Calculations on Ba2AlGeP [P21/m] with HSE yield a calculated band gap of 0.18 eV.
Calculations on HfSn3O8 [Cmmm, #65] with r²SCAN yield a calculated band gap of 2.66 eV.